First-principles data

| crystal | system | functional | remark | (+1/0) charge transition level above the VBM of Si0.25Ge0.75 [eV] | (0/-1) charge transition level above the VBM of Si0.25Ge0.75 [eV] |
|---|---|---|---|---|---|
| interstitial H near the interface of SiO2 on relaxed Si0.25Ge0.75(001) | 8.6 Å deep in Si0.25Ge0.75 (interface 1), coordination 1 Ge + 1 Si in charge state +1, 1 Si in charge state -1 | HISS | one site in one model; a metastable level in HSE06; the same calculation in HSE06 missed its lab check | 0.81 | 0.29 |